Computed values

Within r²SCAN, hexagonal Mo₂Si₂N₅ (P6₃/mmc) is found to have a heat of formation of -0.94 eV per atom.
Within r²SCAN, monoclinic RbGaS₃ (P2₁/c) is found to have a heat of formation of -0.96 eV per atom.
Mn3FeGeSb (Pmm2) was studied in r²SCAN, where its heat of formation equals -0.12 eV per atom.
tetragonal ReGaSi (P4/nmm) was studied in PBE, where its heat of formation equals -0.29 eV per atom.
Ba2CaPoO6 (P1) was studied in r2SCANh, where its heat of formation equals -2.35 eV per atom.
CsRbI2 (P4/mmm) was studied in r²SCAN, where its heat of formation equals -1.74 eV per atom.
Within r²SCAN, hexagonal Ti₂Cr₃Si (P6₃/mmc) is found to have a heat of formation of -0.22 eV per atom.
tetragonal MgCuAs (P4/nmm) was studied in HSEsol, where its heat of formation equals -0.49 eV per atom.
Within HSEsol, tetragonal K₂MgSnSe₄ (I4̄2m) is found to have a heat of formation of -1.11 eV per atom.
Within r2SCAN+rVV10, triclinic lead pyrosulfate (P1̄) is found to have a heat of formation of -1.48 eV per atom.
GdAc2O4Cl (P4/mmm) was studied in r2SCAN+rVV10, where its heat of formation equals -3.53 eV per atom.
orthorhombic YPdGe (Imm2) was studied in r²SCAN, where its heat of formation equals -1.05 eV per atom.
orthorhombic V₂Cr₄GeSe (Pmmm) (spin-restricted) was studied in PBE, where its heat of formation equals -0.10 eV per atom.
cubic ZnBe₃Se₄ (P4̄3m) was studied in r²SCAN, where its heat of formation equals -0.89 eV per atom.
Within r²SCAN, monoclinic CaCoGe₂ (P2₁/m) is found to have a heat of formation of -0.42 eV per atom.
Within r²SCAN, Li2PtGe (F-43m) is found to have a heat of formation of -0.66 eV per atom.
Within r2SCAN+D4, orthorhombic PtSeS (P2₁2₁2₁) is found to have a heat of formation of -0.35 eV per atom.
LiMgPdSb (F-43m) was studied in HSE06, where its heat of formation equals -0.70 eV per atom.
tetragonal KNiP (P4/nmm) was studied in r2SCAN+rVV10, where its heat of formation equals -0.49 eV per atom.
rhombohedral CsInCl₃ (R3̄) was studied in r2SCAN+rVV10, where its heat of formation equals -1.78 eV per atom.
tetragonal LiAgS (P4₂/ncm) was studied in r²SCAN, where its heat of formation equals -0.83 eV per atom.
rhombohedral TlPb₂Te₄ (R3̄m) was studied in r2SCAN+rVV10, where its heat of formation equals -0.34 eV per atom.
orthorhombic B19 nitinol (spin-restricted) was studied in r²SCAN, where its heat of formation equals -0.38 eV per atom. When TiNi (B2, Pm-3m) is measured, the formation enthalpy is -68 kJ/mol.
Within r2SCANh, monoclinic titanium borate (C2/c) is found to have a heat of formation of -2.94 eV per atom.
BaAu2O4 (I41/a) was studied in PBE, where its heat of formation equals -1.08 eV per atom.
dolomite calcium magnesium carbonate was studied in PBE, where its heat of formation equals -2.16 eV per atom. Experimentally, it has a formation enthalpy of -2326.3 kJ/mol (298.15 K).
Within r²SCAN, hexagonal NaCuMnTe₂ (P6̄m2) is found to have a heat of formation of -0.59 eV per atom.
hexagonal YRhP (P6₃/mmc) was studied in PBE, where its heat of formation equals -1.25 eV per atom.
Within r2SCAN+rVV10, tetragonal Ta₂W₆HgBi (P4/nmm) is found to have a heat of formation of 0.00 eV per atom.
Within r²SCAN, orthorhombic TiMn₂Pt₃Sb₃ (Amm2) is found to have a heat of formation of -0.38 eV per atom.
Within r²SCAN, SmHS (P63/mmc) is found to have a heat of formation of -1.78 eV per atom.
rhombohedral LiSc₂Al₃ (R3̄m) was studied in PBE, where its heat of formation equals -0.37 eV per atom.